Simulation summary

Task: estimate the r2SCAN meta-GGA result for a Co-on-Ni substitution in Zr-Ni-Al compound Zr2NiAl8 in P4/mmm, #123 (1 of 4 replaced).
Answer: substitution energy 0.1 eV

Q: What does rev-vdW-DF2 give for a La-on-Ti substitution in 1T-titanium disulfide in P-3m1, #164 (1 of 9 replaced)?
A: The substitution energy is 1.0 eV.

Task: estimate the DFT (PBEsol) result for O substituting for N (site 1 of 2) in Al4N3P in Cmc21 (1 in 18).
Answer: substitution energy -1.4 eV

Task: estimate the PET-OMat-S (machine-learned potential) result for Pd substituting for Al in Ti3AlC in R-3m (1 in 7).
Answer: substitution energy 0.2 eV

Task: estimate the r2SCAN meta-GGA result for a Sb-on-Se substitution (site 2 of 2) in Zn8S3Se2Te3 in Pm, #6 (1 of 4 replaced).
Answer: substitution energy 2.2 eV

Q: What does OFR2 give for a P-on-Te substitution (site 3 of 3) in ZrMoSeTe3 in P3m1, #156 (1 of 12 replaced) (remark: doubtful: it includes the strain energy of another functional's geometry)?
A: The substitution energy is 1.0 eV.

Q: What does r2SCAN meta-GGA give for a S-on-O substitution (4-fold site) in orthorhombic magnesium metasilicate perovskite (1 of 24 replaced)?
A: The substitution energy is 6.6 eV.

Q: What does DFT (PBEsol) give for a Na-on-Sr substitution in Sr2Pd4GeAs3 in C222, #21 (1 of 6 replaced)?
A: The substitution energy is 2.0 eV.